First-principles data

Compound & Symmetry & Case & Functional & Remark & d(Nb–N) of the most stretched bond at tensile strain ε = 0% [angstrom] & d(Nb–N) of the most stretched bond at tensile strain ε = 1% [angstrom] & d(Nb–N) of the most stretched bond at tensile strain ε = 2.5% [angstrom] & d(Nb–N) of the most stretched bond at tensile strain ε = 5% [angstrom] & d(Nb–N) of the most stretched bond at tensile strain ε = 7.5% [angstrom] & d(Nb–N) of the most stretched bond at tensile strain ε = 10% [angstrom] \\
\hline
NbN & Fm-3m & uniaxial tension along [100] superimposed on a constant hydrostatic pressure of 4 GPa, other stress components relaxed, stress and strain relative to the hydrostatic state & r²SCAN & in r2SCAN the structure is unstable, or nearly so, even before it's strained & 2.197 & 2.219 & 2.252 & 2.307 & 2.362 & 2.416 \\